DFT results

At the r²SCAN+rVV10 level, C14H8ClCuN5O4 (space group Cc) shows a magnetic moment per atom of 0.03 μB per atom.
According to DFT-r2SCAN, Ga2ZnRh4Y (space group P4/mmm) has a wavelength of the reflectance dip of 450 nm and a minimum reflectance of the dip of 45 %.
According to r²SCAN+rVV10, ZnRaS2 (space group Cmcm) has a formation enthalpy of -1.64 eV atom⁻¹.
At the DFT-r2SCAN level, Pt3Co (space group P-6m2) shows a worst-axis resistivity scaling figure of merit ρ_0 × λ of 9.94 ×10⁻¹⁶ Ω m² and a charge-current spin polarization P_j of 9 %.
According to DFT-r2SCAN, Pt2IrNb3 (space group P4/mmm) has an average Bader volume of Nb of 13.1 Å3, an average Bader volume of Ir of 18.6 Å3 and an average Bader volume of Pt of 19.3 Å3.
According to r²SCAN+U, LiInVCl6 (space group P-31c) has a NN V–Cl separation of 2.50 Å, a NN In–Cl separation of 2.53 Å and a NN Li–Cl separation of 2.67 Å.
According to r²SCAN+U shifted to the HSE06 gap, FeCo2F8 (space group Fmm2) has a n (E ∥ a, λ = 589 nm) of 1.73, an index of refraction along b at a wavelength of 589 nm of 1.84 and a refractive index along the c axis at 589 nm of 1.86.
According to DFT-r2SCAN, BeCu2Br4 (space group I-42m) has a m_e* of 0.30 m₀.